crystal, theory, remark, segregation energy from the same defect in bulk CuAl2 (negative if bound) [eV]
diffusion of the Al self-interstitial along the (112)[1-10] symmetric tilt grain boundary in θ-CuAl2, r²SCAN, "not checked against measurements; the defect's lowest form includes an antisite, and might come apart", -1.08